DFT results

Crystal & Case & Functional & Shortest bond from adsorbate O to surface Ge [Å] \\
\hline
atomic O adsorbed on bare Ge(111), with adatoms and rest atoms (2×2) & coverage of 0.60 nm⁻² & r2SCAN+rVV10 & 1.81 \\